## WMo (R-3m)
PBE+rVV10L results
DOS within ~0.4 eV of EF: 0.563 states/eV per atom

## MnPt2Ni9 (P4/mmm)
DFT (PBE) results
DOS within ~0.4 eV of EF: 1.343 states/eV per atom
spin polarization near EF: -41.26 %
maximum site-projected spin moment: 3.375 Bohr magnetons

## Sr2Hf2Pb2Bi (Cc)
rev-vdW-DF2 results
DOS within ~0.4 eV of EF: 0.723 states/eV per atom

## Ge4S5TeSe2 (Cm)
r2SCAN meta-GGA results
DOS within ~0.4 eV of EF: 0.227 states/eV per atom

## MnCuP (Pnma)
optB86b-vdW results
DOS within ~0.4 eV of EF: 0.506 states/eV per atom
spin polarization near EF: -32.94 %
maximum site-projected spin moment: 1.206 Bohr magnetons

## Ta2Mo4CN5 (P3m1), +1% biaxial strain in the (0001) plane
DFT (PBE) results
DOS within ~0.4 eV of EF: 0.404 states/eV per atom
E(ε) − E(0): 3.993 meV atom⁻¹
half-trace of the in-plane stress tensor (compression negative): 6.288 GPa

## spinel V3O4, +2.4% isotropic strain within the (001) plane
rev-vdW-DF2 results
DOS within ~0.4 eV of EF: 0.826 states/eV per atom
spin polarization near EF: 61.16 %
maximum site-projected spin moment: 2.072 Bohr magnetons

## NbV2WSi8 (Pmmm), pressure: 8 GPa
DFT (PBEsol) results
DOS within ~0.4 eV of EF: 0.330 states/eV per atom